Na₄Cd₄P₂BiSb in No. 6
functional: vdW-DF3-opt1
remark: doubtful: it includes the strain energy of another functional's geometry
energy of mixing from Na2Cd2PSb and Na2Cd2PBi in the R3m structure: 0.764 meV/atom